Simulation summary

a Ga vacancy decorated with H near the interface of an Al₂O₃ overlayer on GaN(0001) (Al₂O₃/GaN interface 1, gallium-polar (0001) orientation of the GaN, 3.4 Å into the GaN) was studied in HSE06 (remark: one site in one model; the defect moves or rebonds away from this site; includes a wider rearrangement of the stack; not checked against measurements), where its binding energy of H referenced to interstitial H (5.1 Å into GaN), Fermi energy at the VBM of GaN, positive = bound equals 1.46 eV and its E_bind(H) w.r.t. H_i 5.1 Å into GaN, positive if bound, E_F = E_midgap of GaN equals 2.52 eV.